Simulation summary

ordered GeS0.25Te0.75 in Cm by WC => calculated largest E_g near the Fermi energy 0.277 eV, calculated E_LUMO − E_HOMO 0.277 eV